Crystal, Symmetry, Case, Theory, Remark, Result
amorphous oxide with a metal composition of In:Ga:Zn = 3:1:1, -, "O atom (bonded to 4 In; 3.88 Å from the defect) at interstitial H (charge -1; as a hydroxyl; nearest metals Zn at 2.5 Å, Ga at 2.5 Å, Zn at 2.5 Å, In at 2.6 Å and In at 2.8 Å)", r²SCAN, "not checked against measurements; a learned potential made the glass; it may ionize in a larger cell; metals trap two of the electrons, and in HSE06 such forms are almost never as stable as charge +1; includes a lasting rearrangement of the glass; without the cell's charged background, about 0.2 eV higher per unit of positive charge; with the core hole its sign may differ", initial-state O 1s binding energy relative to the average for oxygen in the defect-free film 0.29 eV; initial-state chemical shift of the O 1s XPS binding energy from the same atom's defect-free value -0.10 eV
P42/nmc tetragonal ZrO₂ containing 6.25% cerium on the metal sites, -, "clamped to the polar phase's (001) plane at -3% biaxial strain, in its own lowest orientation, one quasi-random Zr30Ce2O64 cell", PBEsol, not checked against measurements, ⟨ε∞⟩ 5.73
monoclinic HfO2, P21/c, "interstitial H, net spin 1 μB at charge 0 and 0 μB at charge -1", r²SCAN, "one charge is never the lowest (negative U); the host also self-traps holes; from an extrapolated curve; such barriers missed their lab check, and real ones can be far lower", classical barrier for hole capture at charge state -1 (configuration-coordinate diagram) 0.07 eV
N on O's site in amorphous In-Zn oxide (In:Zn = 1:3), -, "at an O site originally bonded to In at 2.08 Å, In at 2.11 Å, Zn at 2.15 Å, In at 2.35 Å", HSE06, "a learned potential made the glass; not checked against measurements, and a related check on crystals missed; a single hole may be bound too weakly; one site in one model", (+/0) level's depth below the conduction band minimum -0.46 eV; (0/-) level's depth below the conduction band minimum 0.31 eV; (+/0) level relative to the valence band maximum 2.60 eV; (0/-) level relative to the valence band maximum 1.82 eV
cyclo[C(CHC)CHCHCHCH]* on Ru(0001), -, -, rev-vdW-DF2, this method missed its lab check, formation energy w.r.t. CH₄(g) + H₂(g) 5.55 eV
a-SiO₂ (4.1 OH/nm²), -, "dichlorobis(cyclopentadienyl)hafnium adsorbed on a full inhibitor layer of acetic acid (bound by AcOH + OH* → C2H3O2* + H2O; 3.4 per nm²), 1.45 nm² cell", transition-state theory on r²SCAN+rVV10, not checked against measurements; one patch of a glass that a learned potential made; the slab has a lower form; with estimated vibrations, "kB T² d ln k_des/dT for molecular desorption at 250 °C 0.82 eV; log₁₀ of the Arrhenius prefactor for desorption of the intact molecule, in s⁻¹, at 250 °C 17.6; log10(k_des/s⁻¹) for molecular desorption at 150 °C 7.8; log10(k_des/s⁻¹) for molecular desorption at 250 °C 9.7; log10(k_des/s⁻¹) for molecular desorption at 350 °C 11.0"
gaseous InCl3(NHMe2), -, name: trichloro(dimethylamine)indium, B2GP-PLYP-D3(BJ)//ωB97X-D3(BJ), not checked against measurements, IP_vert 10.85 eV; adiabatic ionization potential (cation consists of loosely bound fragments) 9.25 eV; adiabatic electron affinity (EA_a) 1.35 eV; vertical detachment energy (VDE) of the anion 2.62 eV
gas-phase fragmentation of precursor ion TeCl(NH₂)⁺ to product ion TeCl⁺ and neutral NH₂, -, -, ωB97M-V//ωB97X-D3(BJ), not checked against measurements, E_diss at 0 K 2.86 eV
"H-saturated Si(100)-(2×1) dimer surface, one H per dimer atom", -, "reaction Si-H* + SiMe3Cl → Si-SiMe3* + HCl (ligand exchange on a hydrogen-ended surface), 1.18 nm² cell", transition-state theory on rev-vdW-DF2//r²SCAN+rVV10, not checked against measurements, "log10 of the surface reaction rate constant in s⁻¹, starting from the adsorbed state, at 300 °C -2.5; log10 of the surface reaction rate constant in s⁻¹, starting from the adsorbed state, at 400 °C -0.3"
near-interface Si dangling bond with three N back-bonds at Si₃N₄ on both polar faces of GaN, -, "5.1 Å into the amorphous Si3N4 from interface 2, the N face, (000-1), of GaN against Si3N4", HSE06, one site in one model; this method missed its lab check, effective correlation energy U_eff at charge state 0 1.32 eV
Si–O bond cleavage at Si(OH)₂-O in the Si(OH)₂O(SiH₂O) ring (a cluster model of strained SiO₂) by HF in aqueous solution, -, "3 further explicit waters, etchant at 1 mol/L, associative path", DLPNO-CCSD(T)/CBS//B3LYP-D4 plus ωB97M-V/SMD solvation, "this method missed its lab check; in ωB97M-V/SMD it lies below a neighboring minimum, so is no barrier from that side", "Gibbs free energy ΔG at 25 °C of the second transition state, in which the Si–O bond breaks and H is transferred, referenced to infinitely separated reactants -23.5 kJ mol⁻¹"
native copper oxide modeled as Cu₂O(100) with 5.6 bridging OH nm⁻², -, "reaction O-H* + Hf(MeCp)2Me(OMe) → O-Hf(MeCp)2(OMe)* + CH4 (Hf(MeCp)2Me(OMe) = methoxo(methyl)bis(methylcyclopentadienyl)hafnium), 1.43 nm² cell, gas at 10 Pa", transition-state theory on r²SCAN+rVV10, this method missed its lab check on sticking probabilities; with estimated vibrations, log10 of the attempt frequency for reaction from the adsorbed state in s⁻¹ at 250 °C 12.1; decadic logarithm of the rate coefficient in s⁻¹ for reaction out of the adsorbed state at 250 °C 4.8